{"compound": "La2Fe3Co", "space_group": "R-3m, no. 166", "method": "r²SCAN", "absorptive part of the interband relative permittivity at 3 eV": 20, "absorptive part of the interband relative permittivity at 5 eV": 7.0}
{"compound": "HfGeSe4", "space_group": "Cmc21", "method": "r2SCAN+rVV10", "volume [Å3/atom]": 24}
{"compound": "ordered Hf0.75Zr2.25O", "space_group": "R32, no. 155", "method": "r²SCAN", "volume [Å3/atom]": 18}
{"compound": "Cd2AsBr", "space_group": "I-42d, no. 122", "method": "r2SCAN+rVV10 shifted to the HSE06 gap", "static refractive index n(0)": 2.54, "electronic contribution to the dielectric constant": 6.43, "589 nm refractive index": 2.80, "static electronic birefringence": 0.111, "optical birefringence at 589 nm": 0.207, "photon energy hν at the 1 per micron onset of direct absorption [eV]": 1.49}
{"compound": "Ti4Ir3", "space_group": "P-1, no. 2", "method": "r²SCAN", "avg. Bader vol. (Ti) [Å^3]": 9.7, "avg. Bader vol. (Ir) [Å^3]": 21.9}
{"compound": "Ca2CrF6", "space_group": "P2_1/c, no. 14", "method": "r2SCAN+U", "theoretical min. direct gap [eV]": 2.43}
{"compound": "Rh2CuAl3", "space_group": "Cmmm", "method": "r²SCAN", "real permittivity ε′ at 633 nm": -4.1, "imaginary part of the dielectric constant at a wavelength of 633 nm": 10}
{"compound": "TaMnIr2", "space_group": "P4/mmm, no. 123", "method": "r²SCAN", "volume [Å3/atom]": 15}
{"compound": "La3MgAl8", "space_group": "R3m", "method": "r²SCAN", "small-sphere absorption in water over the 400–700 nm range [μm²/μm³]": 11, "small-sphere absorption in water over the 700–1350 nm range [μm²/μm³]": 3.5}
{"compound": "rubidium tetraiodozincate", "space_group": "P2_1/m, no. 11", "method": "r2SCAN+rVV10", "b-axis hole effective mass [m_e]": 0.33, "effective hole mass along a direction 7° from the a axis [m_e]": 5.0, "hole effective mass at 7° from the normal to the ab plane [m_e]": 31}
{"compound": "La3Mg2Sn4", "space_group": "C2/m", "method": "r²SCAN", "Fermi-level DOS projected onto La 5d orbitals (per eV per La atom)": 0.81, "Fermi-level DOS projected onto La 4f orbitals (per eV per La atom)": 0.060, "Fermi-level DOS projected onto Sn 5s orbitals (per eV per Sn atom)": 0.018, "Fermi-level DOS projected onto Sn 5p orbitals (per eV per Sn atom)": 0.20}
{"compound": "LiEu2RhN2", "space_group": "Pmmm, no. 47", "method": "r²SCAN", "saturation magnetic polarisation Js [T]": 1.54, "Fermi-level spin polarization [%]": 84}
{"compound": "ScHfB4", "space_group": "Immm", "method": "r²SCAN", "abs(CQ) for Hf [MHz]": 706, "position of the highest-frequency peak in the hafnium NQR spectrum [MHz]": 150, "electric field gradient (EFG) Vzz at boron nuclei [×10²¹ V/m²]": 0.30, "B-site field-gradient asymmetry parameter": 0.01, "abs(CQ) for B [MHz]": 0.294, "position of the highest-frequency peak in the boron NQR spectrum [MHz]": 0.147}
{"compound": "BaSrAuAs", "space_group": "F-43m, no. 216", "method": "r2SCAN+rVV10", "bulk modulus B [GPa]": 45}
{"compound": "CrIrPt2", "space_group": "P4mm", "method": "r²SCAN", "resistivity–mean free path product along the worst axis [×10⁻¹⁶ Ω m²]": 29.0}
{"compound": "Sc2AgAu3", "space_group": "P4mm", "method": "r²SCAN", "small-sphere absorption in water over the 400–700 nm range [μm²/μm³]": 17, "small-sphere absorption in water over the 700–1350 nm range [μm²/μm³]": 6.5}